DFT results

AgCd₂AlTe₄ (I-42m) by DD-r²SCANH with spin-orbit coupling => computed band gap 1.90 eV
Tl₂Au₂SiS₄ (Ibam) by r2SCAN => volume 24.7 Å³/atom
NaBaScH₆ (P-6) by r²SCAN+rVV10 => net magnetic moment 0.00 μB/atom
KBO₂ (Fd-3m) by r2SCAN => formation energy -2.23 eV/atom; vs observed: KBO2 (R-3c): formation enthalpy = -981.6 kJ/mol (298.15 K)
Zr₂RhIrBi₂ (P-4m2) by r²SCAN+rVV10 => mean electron effective mass 0.37 m_e
La₂O₂(CN₂) (P-3m1) by r²SCAN, of the electrons alone, at long wavelengths => refractive index 1.990, birefringence 0.282
Tl₂Ac₂CdSe₅ (P3m1) by r2SCAN => electronic permittivity 6.66, lowest optical vibration at Γ 20 cm⁻¹, top vibration frequency 208 cm⁻¹
AgPbF₃ (R3c) by HSE06 => computed least direct gap 4.57 eV
CuZn₂GaS₄ (I-4), temperature: 300, bands: hse06, carriers: holes, doping: 19 by perturbation theory (r²SCAN) => electronic permittivity, as AMSET was given it 6.3
LiCdP (P63mc) by r2SCAN => net magnetic moment 0.00 μB/atom
PtInAl (R-3m) by r²SCAN, from the optical spectrum => plasma energy of the free electrons 7.65 eV
Sc₅Tl₃ (P6₃/mcm) by r²SCAN, from the Fermi surface => mean plasma frequency 1.61 eV